{"compound": "FeNbScGe₂", "space_group": "C2/m, #12", "method": "HISS+SOC", "remark": "doubtful: the average over energy may be far from the value at the Fermi level itself, and can even change the other way", "density of states within about 0.4 eV of the Fermi level [states/eV per atom]": 0.408}
{"compound": "GaTi₂N MAX phase", "method": "PBEsol+DMFT", "largest lasting moment of a d shell in the paramagnet [μB]": 0.063, "largest instantaneous moment of a d shell [μB]": 1.548}
{"compound": "Hf₂BN", "space_group": "Cmcm, #63", "system": "neutral Hf monovacancy (7-fold site), 32-atom cell", "method": "r²SCAN", "mean outward shift of the defect site's first shell of neighbours [Å]": -0.002, "largest shift of a host atom [Å]": 0.111}
{"compound": "Ge₇SSe₂Te₄", "space_group": "Cm, #8", "system": "neutral Se monovacancy (6-fold site), 42-atom cell, from the pure elements", "method": "r²SCAN", "defect formation energy [eV]": 2.7}
{"compound": "NbPdGa", "space_group": "I4mm", "system": "(110) surface, 8.2 Å film", "method": "TM", "remark": "doubtful: it includes the strain energy of another functional's geometry", "surface energy [J/m²]": 2.2}
{"compound": "Ga₆NiLa₂(111) slab", "space_group": "Fm3̄m, #225", "system": "20.4 Å film", "method": "HSE", "density of states within about 0.2 eV of the Fermi level [states/eV per atom]": 0.307}
{"compound": "CoZr₆Cl₁₅", "space_group": "Im3̄m, #229", "method": "HSE", "theoretical widest gap near the Fermi level [eV]": 1.814, "theoretical gap between filled and empty levels [eV]": 1.814}
{"compound": "Ga₄AlNP₄", "space_group": "Cm, #8", "method": "GFN1-xTB (tight binding)", "longitudinal speed of sound in a polycrystal [km/s]": 5.829, "transverse speed of sound in a polycrystal [km/s]": 3.305, "elastic Debye temperature [K]": 401.6}
{"compound": "CdBaOSe", "space_group": "P6₃mc, #186", "system": "substitutional Cu on the Cd site, 1 in 8", "method": "DD-RSH-CAM", "remark": "doubtful", "theoretical widest gap near the Fermi level [eV]": 3.354}
{"compound": "CoIrTi₄", "space_group": "P4/mmm, #123", "system": "substitutional W on the Ti site (next to 4 Co, 1 Ir and 9 Ti), 1 in 16", "method": "r²SCAN", "density of states within about 0.4 eV of the Fermi level [states/eV per atom]": 0.601, "spin polarisation near the Fermi level [%]": 11.62, "net spin moment of the cell [μB]": 2.478, "largest spin moment on one atom [μB]": 1.303}
{"compound": "B2 GaCo", "space_group": "Pm3̄m, #221", "method": "MS2", "density of states within about 0.4 eV of the Fermi level [states/eV per atom]": 0.586}
{"compound": "WCa₃N₃(0001) slab", "space_group": "P6₃/m, #176", "system": "5.0 Å film", "method": "N12", "work function [eV]": 2.5}